compound, case, method, remark, result
amorphous Si3N4 with 4.3 NH2 and 4.3 NH per nm², "reaction Ru(dmbd)(CO)3 → RuC9H10O3(NH2)* (in which the surface's Si-N bond parts, with what it took from the surface in brackets; Ru(dmbd)(CO)3 = tricarbonyl(2,3-dimethylbutadiene)ruthenium) at a full inhibitor layer of acetic acid (bound by AcOH + NH2* → C2H3O2* + NH3; 4.3 per nm²), less one molecule per cell,, 1.16 nm² cell", r2SCAN+rVV10, an unconfirmed saddle; one patch of a glass that a learned potential made; the slab has a lower form, atoms-in-molecules (AIM) charge of the reacting Si atom at the transition state 3.18 e; atoms-in-molecules (AIM) charge of the reacting N atom at the transition state -1.64 e; atoms-in-molecules (AIM) charge of the reacting C atom at the transition state 1.01 e; atoms-in-molecules (AIM) charge of the reacting O atom at the transition state -1.31 e
hydroxylated α-cristobalite SiO2(101) with 4.9 single silanols per nm², "etch step (*O)3Si(OH) + HCl(g) → (*O)2SiCl(OH) + *OH (HCl breaking the Si-O back bond), 1.63 nm² slab cell", r2SCAN+rVV10, -, atomic charge of the reacting Si atom at the transition state from Bader analysis 3.28 e; atomic charge of the reacting O atom at the transition state from Bader analysis -1.50 e; atomic charge of the reacting Cl atom at the transition state from Bader analysis -0.77 e; atomic charge of the reacting H atom at the transition state from Bader analysis 0.64 e